Computed values

KBiO2 in C2/c by r²SCAN+D3(BJ) => enthalpy of formation -1.5 eV atom⁻¹
Mg2Ni3As in R-3m by rev-vdW-DF2 => enthalpy of formation -0.4 eV atom⁻¹
Sn3Ge4 in R-3m by BEEF-vdW (remark: doubtful: it includes the strain energy of another functional's geometry) => enthalpy of formation 0.1 eV atom⁻¹
CsMg4P2As in P4/mmm by PET-MAD-S 1.6 (machine-learned potential) => enthalpy of formation -0.8 eV atom⁻¹
gallium monosulfide in R3m by RPA@r²SCAN => enthalpy of formation -0.9 eV atom⁻¹; vs observed: GaS (P63/mmc): formation enthalpy -209.2 kJ/mol (298.15 K)
CaZn2PI3 in Pm by r2SCAN => enthalpy of formation -1.0 eV atom⁻¹
LiMgPdSn-type CrFeCoGa by LDA => enthalpy of formation -0.1 eV atom⁻¹
ordered CdS0.4Se0.6 in R-3m by SevenNet-0 (machine-learned potential) => enthalpy of formation -0.5 eV atom⁻¹